According to DFT-PBEsol, HfScGaAl (space group Imma) (remark: doubtful: it includes the strain energy of another functional's geometry) has a mixing enthalpy with respect to Cmmm Sc2GaAl and Cmmm Hf2GaAl of 35.79 meV per atom.